Formula  Case  Theory  Remark  out-of-plane IR intensity per cell [km/mol]
clean Si(001)-2×1  band of the antisymmetric Si-H stretch of SiH3 bonded to Ge (2 modes per cell) at the reacting site after the step SiH4(g) → SiH3* + H* (at neighbouring atoms of two dimers in one row (bare Ge and bare Ge)), 2.4 nm² cell  rev-vdW-DF2  not checked against measurements; the product may have lower forms  9.7
amorphous SiO2 with 4.1 OH per nm²  band of the Si-O stretch of OH bonded to Si (mixed with the motion of the slab's own bonds; the lower in wavenumber of 2 such; one mode per cell) at the reacting site before the step O-H* + Si(nPr)Cl3 → O-Si(nPr)Cl2* + HCl, 1.5 nm² cell  rev-vdW-DF2  not checked against measurements; one small patch, and a learned potential made the glass; less sure, as it couples to atoms that were held  1.5
NH2/NH-terminated β-Si3N4(0001) (6.0 NH2 nm⁻², 6.0 NH nm⁻²)  band of the N-H stretch of hydrogen-bonded NH bonded to two Si (the lower in wavenumber of 2 such; one mode per cell) at the reacting site after the step N-H* + SiMe3Cl → N-SiMe2Cl* + CH4, 1.5 nm² cell  DFT (PBEsol)  not checked against measurements; the product may have lower forms  110